Calculated properties

Ba2Ir3O9 (I23, No. 197), strontium dissolved at low concentration | DFT-r2SCAN (remark: it replaces Ba; with a chemical potential of -5.24 eV for the replaced atom) | enthalpy of solution from the pure element: -5.10 eV
β-ditantalum nitride, indium dissolved at low concentration | DFT-r2SCAN (remark: it replaces Ta; with a chemical potential of -0.39 eV for the replaced atom) | enthalpy of solution from the pure element: 2.85 eV
Rh (Fm-3m), dilute Te solute | DFT-r2SCAN (remark: it replaces Rh) | enthalpy of solution from the pure element: 0.31 eV | solution enthalpy at the solid solubility limit: 1.10 eV | relaxation volume ΔV_rel: 6.1 Å³ per solute atom | vacancy–solute binding energy at the most strongly binding neighbor site: 0.47 eV
ThRh2Ge2 (I4/mmm, No. 139), tungsten dissolved at low concentration | DFT-r2SCAN (remark: it replaces Rh; with a chemical potential of -0.97 eV for the replaced atom) | enthalpy of solution from the pure element: 1.07 eV
CaZnGe (P63/mmc, No. 194), iron dissolved at low concentration | DFT-r2SCAN (remark: it replaces Zn; with a chemical potential of -0.36 eV for the replaced atom) | enthalpy of solution from the pure element: 0.81 eV
D03 Fe3Co (Fm-3m), dilute Si solute | DFT-r2SCAN (remark: it replaces Co; with a chemical potential of -0.46 eV for the replaced atom) | enthalpy of solution from the pure element: -0.93 eV
Ti8AlC4 (I4/m), dilute Cu solute | DFT-r2SCAN (remark: it replaces Al; with a chemical potential of -0.95 eV for the replaced atom) | enthalpy of solution from the pure element: 0.46 eV
Ca5Ir3O12 (P-62m, No. 189), niobium dissolved at low concentration | DFT-r2SCAN (remark: it replaces Ir; with a chemical potential of -1.1 eV for the replaced atom) | enthalpy of solution from the pure element: -7.94 eV
Mn5Si3-type Zr5Si3 (P63/mcm), dilute P solute | DFT-r2SCAN (remark: it replaces Si; with a chemical potential of -1.84 eV for the replaced atom) | enthalpy of solution from the pure element: -2.91 eV
ScCo3C (Pm-3m, No. 221), silicon dissolved at low concentration | DFT-r2SCAN (remark: it replaces Sc; with a chemical potential of -0.83 eV for the replaced atom) | enthalpy of solution from the pure element: 0.31 eV
DyTiGe (P4/nmm, No. 129), phosphorus dissolved at low concentration | DFT-r2SCAN (remark: it replaces Ge; with a chemical potential of -2.39 eV for the replaced atom) | enthalpy of solution from the pure element: -3.62 eV
AlB2-type tantalum diboride, zinc dissolved at low concentration | DFT-r2SCAN (remark: it replaces Ta; with a chemical potential of -1.32 eV for the replaced atom) | enthalpy of solution from the pure element: 1.30 eV
tetragonal dichromium boride, silicon dissolved at low concentration | DFT-r2SCAN (remark: it replaces Cr; with a chemical potential of 0.0 eV for the replaced atom) | enthalpy of solution from the pure element: 0.06 eV
Ni2B (dinickel boride) (I4/mcm, No. 140), dilute O_{B} center | DFT-r2SCAN (remark: with a chemical potential of -0.66 eV for the replaced atom) | enthalpy of solution from the pure element: 1.25 eV
AlTi4N3 MAX phase, copper dissolved at low concentration | DFT-r2SCAN (remark: it replaces Al; with a chemical potential of -0.69 eV for the replaced atom) | enthalpy of solution from the pure element: 0.55 eV
TiV3N4 (Pm-3m, No. 221), copper dissolved at low concentration | DFT-r2SCAN (remark: it replaces V; with a chemical potential of -1.68 eV for the replaced atom) | enthalpy of solution from the pure element: 1.79 eV
Cr5Ge3 (I4/mcm), dilute Ga solute | DFT-r2SCAN (remark: it replaces Ge; with a chemical potential of -0.03 eV for the replaced atom) | enthalpy of solution from the pure element: -0.45 eV
ε-Ag3Sn (Pmmn), dilute Ti solute | DFT-r2SCAN (remark: it replaces Ag; with a chemical potential of 0.0 eV for the replaced atom) | enthalpy of solution from the pure element: 0.07 eV
kagome iron monostannide, copper dissolved at low concentration | DFT-r2SCAN (remark: it replaces Fe; with a chemical potential of 0.0 eV for the replaced atom) | enthalpy of solution from the pure element: 0.32 eV
B2 nickel monoaluminide, cobalt dissolved at low concentration | DFT-r2SCAN (remark: it replaces Ni; with a chemical potential of -0.83 eV for the replaced atom) | enthalpy of solution from the pure element: -0.44 eV
rhombohedral antimony, tungsten dissolved at low concentration | r²SCAN+rVV10 (remark: it replaces Sb) | enthalpy of solution from the pure element: 3.20 eV | solution enthalpy at the solid solubility limit: 3.20 eV | relaxation volume ΔV_rel: -19.6 Å³ per solute atom | magnetic moment of the solute atom: 1.8 μ_B
Co2FeSi (Fm-3m), dilute P solute | DFT-r2SCAN (remark: it replaces Si; with a chemical potential of -1.23 eV for the replaced atom) | enthalpy of solution from the pure element: -0.36 eV
beta-dimolybdenum nitride, gold dissolved at low concentration | DFT-r2SCAN (remark: it replaces Mo; with a chemical potential of 0.0 eV for the replaced atom) | enthalpy of solution from the pure element: 1.92 eV
La3V2N6 (I4/mmm, No. 139), dilute O_{N} center | DFT-r2SCAN (remark: with a chemical potential of -1.93 eV for the replaced atom) | enthalpy of solution from the pure element: -4.99 eV